Calculated properties

Crystal; System; Theory; Remark; Result
N on O's site in amorphous In-Zn oxide (In:Zn = 1:5); at an O site originally bonded to Zn at 1.95 Å, Zn at 1.96 Å, Zn at 1.96 Å, Zn at 2.01 Å; DD-PBE0; "a learned potential made the glass; not checked against measurements, and a related check on crystals missed; one site in one model"; "transition level ε(1+/1-) measured down from the CBM 0.93 eV; transition level ε(1+/1-) measured from the VBM 1.76 eV"
self-trapped holes (a peroxide at charge +2) in amorphous In-Ga-Zn oxide (In:Ga:Zn = 2:3:1); on atoms within a few Å of an O site at the top of the valence band, originally bonded to Ga at 1.79 Å, In at 2.06 Å; HSE06 (relaxed in HSE06); "a learned potential made the glass; not checked against measurements, and a related check on crystals missed; one site in one model"; "transition level ε(2+/0) measured down from the CBM 1.46 eV; transition level ε(2+/0) measured from the VBM 1.22 eV"